According to PBEsol, PaNi in Cmcm has a formation energy of -0.33 eV/atom.
According to HSE06 with spin-orbit coupling, K2TlPO4 in Imm2 has a HSE06 Rashba coefficient α$_R$ at the VBM of 0.14 eV Å, a HSE06 overall share of conduction-band-edge spins along a single axis of 70 %, a HSE06+SOC band gap indirectness (E$_{dir}$ − E$_g$) of 0.00 eV, an overall uniaxial spin fraction at the valence band maximum in HSE06 of 84 % and a ΔE$_{valley}$ (VBM, HSE06) of 0.000 meV.
At the r2SCAN+rVV10 level, Li$_2$MoO$_4$ in Pmn2$_1$, orthorhombic shows a hydrostatic piezoelectric coefficient d$_h$ of 5.9 pC/N, an algebraically smallest principal piezoelectric strain constant under a polar-axis field of -7.0 pC/N, a maximum shear piezoelectric coefficient of 20.9 pC/N and a maximum thickness-shear mode (TSM) coupling k² of 12.1 %.
According to r2SCAN+rVV10, Ag$_2$BiI$_5$ in I4/m, tetragonal has an electron effective mass m* of 0.21 m_0.